* BaCaP4O12 in P21/c: r2SCAN magnitude of CQ(Ca) 2.27 MHz, highest ν_NQR(Ca) 0.455 MHz
* Ti2Ni2Pd2InAl in P-4m2: r2SCAN magnitude of CQ(Pd) 26.4 MHz, highest ν_NQR(Pd) 7.89 MHz, Vzz at the In nucleus 1.18 ×10²¹ V/m², quadrupole asymmetry parameter for indium 0.00, magnitude of CQ(In) 22.1 MHz, highest ν_NQR(In) 3.68 MHz